{"compound": "trigonal Ga₃NiSc₃Si₂", "space_group": "P31m", "system": "neutral Si vacancy defect, 27-atom cell, from the pure elements", "method": "r2SCAN+SOC", "remark": "doubtful: it includes the strain energy of another functional's geometry", "ΔEf [eV]": 1.25}
{"compound": "cubic CoMg", "space_group": "Fd3̄m", "system": "neutral antisite Co on the Mg sublattice, 24-atom cell, Co-rich", "method": "TM", "remark": "doubtful: it includes the strain energy of another functional's geometry", "ΔEf [eV]": 0.93}
{"compound": "tetragonal Al₂CoTi", "space_group": "P4/mmm", "system": "neutral antisite Co on the Ti sublattice, 32-atom cell, from the pure elements", "method": "GGA-PBEsol", "ΔEf [eV]": 0.69}
{"compound": "trigonal Cd₇MgSe₄Te₄", "space_group": "P3m1", "system": "neutral antisite Se on the Te sublattice (site 1 of 4), 48-atom cell, from the pure elements", "method": "HSE06", "remark": "doubtful: it includes the strain energy of another functional's geometry", "ΔEf [eV]": -0.40}